Simulation summary

According to r²SCAN+rVV10, the reaction O-Al(iBu)2* + NH3 → O-Al(iBu)(NH2)* + isobutane (co-reactant's ligand exchange; following O-H* + Al(iBu)3 → O-Al(iBu)2* + isobutane; the grafted Al is bonded to one O and one OH of the surface) on α-cristobalite SiO2(101) surface with 4.9 single silanol groups/nm² (1.63 nm² cell) has a Al-N distance at the transition state (a bond that the reaction forms) of 1.96 Å, a H-O distance at the transition state (a bond that the reaction forms) of 1.73 Å, a H-C distance at the transition state (a bond that the reaction forms) of 1.33 Å, a N-H distance at the transition state (a bond that the reaction breaks) of 1.05 Å, a O-H distance at the transition state (a bond that the reaction breaks) of 1.33 Å and a Al-C distance at the transition state (a bond that the reaction breaks) of 2.10 Å.